Calculated properties

Calculations on L12-ordered AgCu3 with SevenNet-l3i5 (machine-learned potential) yield a bulk modulus of 128 GPa. With rVV10, we obtain for In2PdHg2Cl8 in C2/m a volume of 26.8 Å³ per atom. With DFT-PBEsol, we obtain for Mn8Zn in I4/mmm a density of 8.598 g/cm³, a mean distance to the nearest neighbour of 2.347 Å, a lattice constant a of 8.433 Å, a lattice constant c of 2.742 Å and a mean distance from the Mn site to its 14 nearest neighbours of 2.572 Å. Calculations on Al5AsSe4 in Immm with MACE-MPA-0 (machine-learned potential) yield a shear modulus (Hill average) of 31.70 GPa, a Young's modulus (Hill average) of 80.63 GPa, a Poisson's ratio (Hill average) of 0.272, a longitudinal speed of sound in a polycrystal of 4.800 km/s, a transverse speed of sound in a polycrystal of 2.686 km/s and an elastic Debye temperature of 328.6 K. Calculations on Li3BiO4 in I-43m (on the lattice of Li3NbO4) with DFT-r2SCAN yield an onset of strong absorption (10 per μm) of 2.568 eV, a reflectance at 589 nm of 18.04 %, a refractive index at 589 nm of 2.474, an extinction coefficient at 589 nm of 0.068, a refractive index at 193 nm of 2.091 and an extinction coefficient at 193 nm of 0.185. Calculations on Sn4GeS4Se in R3m with PET-OMat-S (machine-learned potential) yield an elastic constant C44 of 25.95 GPa, a Poisson's ratio (Hill average) of 0.281, a longitudinal speed of sound in a polycrystal of 3.465 km/s, a transverse speed of sound in a polycrystal of 1.913 km/s and an elastic Debye temperature of 216.8 K. Calculations on K2LiAg3V2O8 in P-4 (+2% biaxial strain in the (001) plane) with DFT-PBEsol yield a hole mass (harmonic mean over directions) of 1.451 m_e, an energy relative to the unstrained cell of 2.014 meV/atom and a mean in-plane stress, positive in tension of 1.216 GPa. Calculations on CaLaAlS4 in P21/m with M11 yield a calculated smallest direct gap of 7.647 eV.